Computed values

cubic Hf4BN3 [Pm-3m]; r2SCAN meta-GGA; ε_2^inter(0.5 eV) 44; ε_2^inter(0.75 eV) 47; ε_2^inter(1 eV) 28; ε_2^inter(1.25 eV) 9.3; ε_2^inter(1.5 eV) 6.5; ε_2^inter(2 eV) 11
tetragonal Sn3Mg4Ba [P4/mmm]; r2SCAN meta-GGA; ε_2^inter(3 eV) 21; ε_2^inter(5 eV) 4.2
monoclinic Ge5Te6 [C2/m]; r²SCAN+rVV10; ε_2^inter(3 eV) 19; ε_2^inter(5 eV) 3.5
NiRh2Se2 [Ibam]; r2SCAN meta-GGA; ε_2^inter(0.5 eV) 54; ε_2^inter(0.75 eV) 57; ε_2^inter(1 eV) 36; ε_2^inter(1.25 eV) 36; ε_2^inter(1.5 eV) 37; ε_2^inter(2 eV) 27
tetragonal Sn4Pd3ScLa2 [P-4m2]; r2SCAN meta-GGA; ε_2^inter(0.5 eV) 51; ε_2^inter(0.75 eV) 24; ε_2^inter(1 eV) 23; ε_2^inter(1.25 eV) 23; ε_2^inter(1.5 eV) 20; ε_2^inter(2 eV) 15
orthorhombic Zn3La3Ca [Cmmm]; r2SCAN meta-GGA; ε_2^inter(3 eV) 7.0; ε_2^inter(5 eV) 4.8
tetragonal BiInSr2N [P4/mmm]; r²SCAN+rVV10; ε_2^inter(0.5 eV) 2.9; ε_2^inter(0.75 eV) 2.9; ε_2^inter(1 eV) 5.8; ε_2^inter(1.25 eV) 9.8; ε_2^inter(1.5 eV) 17; ε_2^inter(2 eV) 21
SrPd5Si2 [Immm]; r2SCAN meta-GGA; ε_2^inter(3 eV) 9.5; ε_2^inter(5 eV) 4.8
Ca3Zn3In [C2/m]; r2SCAN meta-GGA; ε_2^inter(3 eV) 6.1; ε_2^inter(5 eV) 4.3
orthorhombic Ni6TiSc5 [Immm]; r2SCAN meta-GGA; ε_2^inter(3 eV) 14; ε_2^inter(5 eV) 9.8
Y2PdSn6 [Cmmm]; r2SCAN meta-GGA; ε_2^inter(3 eV) 16; ε_2^inter(5 eV) 6.9
NbSe2 [R-3m]; r²SCAN+rVV10; ε_2^inter(3 eV) 4.0; ε_2^inter(5 eV) 13
Sc3Ag2Zn9 [Immm]; r2SCAN meta-GGA; ε_2^inter(3 eV) 9.6; ε_2^inter(5 eV) 8.2
Ba2CuGa2 [C2/m]; r2SCAN meta-GGA; ε_2^inter(3 eV) 12; ε_2^inter(5 eV) 4.7
Ba2IrPt3Sn4 [P-4m2]; r2SCAN meta-GGA; ε_2^inter(0.5 eV) 49; ε_2^inter(0.75 eV) 44; ε_2^inter(1 eV) 40; ε_2^inter(1.25 eV) 24; ε_2^inter(1.5 eV) 22; ε_2^inter(2 eV) 12
HfTi2Se [Cmcm]; r2SCAN meta-GGA; ε_2^inter(0.5 eV) 58; ε_2^inter(0.75 eV) 48; ε_2^inter(1 eV) 42; ε_2^inter(1.25 eV) 31; ε_2^inter(1.5 eV) 28; ε_2^inter(2 eV) 21